[SevenNet-l3i5 (machine-learned potential)] Ag3Sb (Pmm2, no. 25), -0.8% strain applied along the [100] axis (remark: doubtful: it relaxed to a cell whose proportions differ from the given one's by over 8%): energy relative to the unstrained cell = 0.048 meV/atom, uniaxial stress, positive in tension = -0.095 GPa
[r²SCAN] bct Sn (I4/mmm), -3.6% uniaxial strain along [100], other dimensions held (remark: doubtful): energy relative to the unstrained cell = 7.721 meV/atom
[SevenNet-0 (machine-learned potential)] Sr2TiNbO6 (P4/mmm, no. 123), -1.5% strain applied along the [100] axis: energy relative to the unstrained cell = 2.439 meV/atom, uniaxial stress, positive in tension = -4.069 GPa
[PET-MAD-S 1.6 (machine-learned potential)] ThZn2 (P6/mmm), +1.2% shear strain between [1-100] and [11-20]: energy relative to the unstrained cell = 0.508 meV/atom, shear stress = 0.604 GPa
[rigid-ion Morse (force field)] BST 50/50 (Amm2, no. 38), +2.4% (001) biaxial strain, out-of-plane dimension fixed (remark: doubtful): energy relative to the unstrained cell = 16.80 meV/atom, mean in-plane stress, positive in tension = 8.505 GPa
[GFN1-xTB (tight binding)] WZ gallium monoarsenide, (0001) in-plane biaxial strain of -2.4%: energy relative to the unstrained cell = 11.22 meV/atom, mean in-plane stress, positive in tension = -3.316 GPa
[GGA-PBEsol] CoCuAl3 (I4mm, no. 107), (001) in-plane biaxial strain of -2% (remark: doubtful): energy relative to the unstrained cell = 5.493 meV/atom
[PET-OMat-S (machine-learned potential)] La3NbO7 (Cmcm, no. 63), (001) in-plane biaxial strain of -1.2%: energy relative to the unstrained cell = 3.182 meV/atom, mean in-plane stress, positive in tension = -2.834 GPa
[PET-OMat-S (machine-learned potential)] ZrTi3O8 (P-4m2, no. 115), [110] axis strained by +1.5%, remaining dimensions unchanged: energy relative to the unstrained cell = 2.303 meV/atom, uniaxial stress, positive in tension = 3.914 GPa
[MACE-MPA-0 (machine-learned potential)] FeCoB (Ima2, no. 46), (001) in-plane biaxial strain of +1.5%: energy relative to the unstrained cell = 5.782 meV/atom, mean in-plane stress, positive in tension = 6.875 GPa
[DFT-LDA] cubic Rb3Bi, +1.5% strain applied along the [111] axis: energy relative to the unstrained cell = 0.923 meV/atom, uniaxial stress, positive in tension = 0.425 GPa
[PET-OMat-S (machine-learned potential)] HfZrWC (P-6m2), -3% uniaxial strain along [0001], other dimensions held: energy relative to the unstrained cell = 13.18 meV/atom, uniaxial stress, positive in tension = -8.790 GPa
[GGA-PBE] Sc2O2Te (I4/mmm, no. 139), +2% strain applied along the [001] axis: energy relative to the unstrained cell = 2.552 meV/atom, uniaxial stress, positive in tension = 2.568 GPa
[CHGNet 0.3.0 (machine-learned potential)] tetragonal monostrontium ruthenate (I4/mcm, no. 140), +3% strain applied along the [110] axis: energy relative to the unstrained cell = 4.774 meV/atom, uniaxial stress, positive in tension = 3.880 GPa
[PBE+D3(BJ)] In2SeS (P-3m1), -3% biaxial strain in the (0001) plane: energy relative to the unstrained cell = 13.90 meV/atom, mean in-plane stress, positive in tension = -2.768 GPa
[GGA-PBE] Ti2TaC2Si (P63mc, no. 186), (0001) in-plane biaxial strain of +1.5% (remark: doubtful): energy relative to the unstrained cell = 5.377 meV/atom
[PET-OMAD-S (machine-learned potential)] YScInN3 (Imm2), -0.8% biaxial strain in the (001) plane: energy relative to the unstrained cell = 1.858 meV/atom, mean in-plane stress, positive in tension = -2.941 GPa
[r²SCAN] InAlSb2 (R3m), +2.25% shear strain between [1-100] and [0001]: energy relative to the unstrained cell = 1.203 meV/atom, shear stress = 0.526 GPa
[GGA-PBEsol] PbSnSSe (R3m, no. 160), (0001) in-plane biaxial strain of +2%: energy relative to the unstrained cell = 4.731 meV/atom, mean in-plane stress, positive in tension = 1.520 GPa
[PET-OMat-S (machine-learned potential)] NbZr2O6 (P-3m1, no. 164), (11-20) in-plane biaxial strain of -1%: energy relative to the unstrained cell = 2.796 meV/atom, mean in-plane stress, positive in tension = -4.115 GPa
[SevenNet-0 (machine-learned potential)] Ti2V2Mn2FeCo (P4mm, no. 99), -2% strain applied along the [001] axis: energy relative to the unstrained cell = 3.005 meV/atom, uniaxial stress, positive in tension = -3.976 GPa
[MACE-MPA-0 (machine-learned potential)] In2B5AlN8 (P3m1, no. 156), (0001) in-plane biaxial strain of -2%: energy relative to the unstrained cell = 6.948 meV/atom, mean in-plane stress, positive in tension = -6.370 GPa
[rigid-ion Morse (force field)] Li4SiGeO6 (Cm), +2.4% uniaxial strain along [001]: energy relative to the unstrained cell = 2.120 meV/atom, uniaxial stress, positive in tension = 2.716 GPa
[GGA-PBE] Al2CS (R3m, no. 160), -3.6% (0001) biaxial strain, out-of-plane dimension fixed: energy relative to the unstrained cell = 38.62 meV/atom, mean in-plane stress, positive in tension = -11.83 GPa
[PET-MAD-S 1.6 (machine-learned potential)] GaAlN2 (P3m1, no. 156), -0.75% strain applied along the [11-20] axis: energy relative to the unstrained cell = 0.582 meV/atom, uniaxial stress, positive in tension = -2.345 GPa
[DFT-LDA] Cs2ClBr (P4/mmm), +3.6% biaxial strain in the (001) plane, other dimensions held: energy relative to the unstrained cell = 14.38 meV/atom, mean in-plane stress, positive in tension = 1.738 GPa
[GGA-PBE] magnesium metastannate (R3c, no. 161), -2% strain applied along the [0001] axis: energy relative to the unstrained cell = 2.820 meV/atom, uniaxial stress, positive in tension = -3.951 GPa
[PET-OMat-S (machine-learned potential)] Fe2Co5 (I4/mmm), -0.5% biaxial strain in the (001) plane: energy relative to the unstrained cell = 0.268 meV/atom, mean in-plane stress, positive in tension = -0.831 GPa
[PET-OMAD-S (machine-learned potential)] CsKBrI (P4mm), +2% biaxial strain in the (100) plane, other dimensions held: energy relative to the unstrained cell = 2.024 meV/atom, mean in-plane stress, positive in tension = 0.344 GPa
[PET-OMat-S (machine-learned potential)] barium boride (Pm-3m, no. 221), (111) in-plane biaxial strain of -1.5%: energy relative to the unstrained cell = 5.029 meV/atom, mean in-plane stress, positive in tension = -4.924 GPa
[rigid-ion Morse (force field)] Si2GeO6 (C2, no. 5), (001) in-plane biaxial strain of +0.75%: energy relative to the unstrained cell = 0.335 meV/atom, mean in-plane stress, positive in tension = 0.527 GPa
[PET-OMat-S (machine-learned potential)] MnCoNi2 (Pmm2), -4.5% biaxial strain in the (001) plane: energy relative to the unstrained cell = 34.58 meV/atom, mean in-plane stress, positive in tension = -12.39 GPa